{"formula": "Sc3Sb2S (10-12)", "sg": "P-3m1", "xc": "RPBE", "*H2O adsorption energy ΔE from RPBE [eV]": -0.50}
{"formula": "SrMo5O8 (011)", "sg": "P21/c", "xc": "RPBE", "*H2O adsorption energy ΔE from RPBE [eV]": -0.87}
{"formula": "Ni6AlSi (112)", "sg": "P4/mmm", "case": "slab: large", "xc": "RPBE", "*H2O adsorption energy ΔE from RPBE [eV]": -0.11, "*NH3 adsorption energy ΔE from RPBE [eV]": -0.54, "E_ads(H2O) − E_ads(NH3) (RPBE) [eV]": 0.426}
{"formula": "Ni3O4 (201)", "sg": "Cmmm", "case": "slab: large", "xc": "RPBE", "*H2O adsorption energy ΔE from RPBE [eV]": -0.36, "*NH3 adsorption energy ΔE from RPBE [eV]": -0.65, "E_ads(H2O) − E_ads(NH3) (RPBE) [eV]": 0.293}
{"formula": "Heusler ScAg2In (110)", "case": "slab: large", "xc": "RPBE", "*H2O adsorption energy ΔE from RPBE [eV]": -0.64, "*NH3 adsorption energy ΔE from RPBE [eV]": -0.85, "E_ads(H2O) − E_ads(NH3) (RPBE) [eV]": 0.207}
{"formula": "CuHg2GaSe4 (101)", "sg": "I-42m", "xc": "RPBE", "remark": "relaxed again to a volume 10% larger than its try's", "*H2O adsorption energy ΔE from RPBE [eV]": -0.22}
{"formula": "MgAg4In (100)", "sg": "C2/m", "case": "slab: large", "xc": "RPBE", "*H2O adsorption energy ΔE from RPBE [eV]": -0.39, "*NH3 adsorption energy ΔE from RPBE [eV]": -0.56, "E_ads(H2O) − E_ads(NH3) (RPBE) [eV]": 0.172}
{"formula": "NiPdSi (11-21)", "sg": "P-62m", "case": "slab: large", "xc": "RPBE", "*H2O adsorption energy ΔE from RPBE [eV]": -0.25}